DFT (LDA) gives V₄N (vanadium nitride) (space group Pm-3m) (-0.5% (110) biaxial strain) a N(E) within ~0.2 eV of EF of 1.202 states/eV per atom, an E_strained − E_unstrained of 0.065 meV/atom and a mean biaxial stress (tension positive) of -0.214 GPa.
DFT (r2SCAN) predicts that In₂Ga₂Se₃S (space group Fmm2) has a ΔEf of -0.60 eV per atom.
r2SCAN+rVV10 gives PbSiC₂ (space group R3m) a theoretical density of 7.281 g/cm3, an average distance from each atom to its closest neighbor of 1.973 Å, a length of lattice vector a of 2.988 Å, a unit-cell parameter c of 45.88 Å and a mean radius of the first coordination shell around the lead site of 2.663 Å.
PET-OMAD-S (machine-learned potential) predicts that PbCd₃SSe₃ (space group P3m1) (remark: without LO-TO splitting) has a top zone-centre optical mode of 205 cm⁻¹.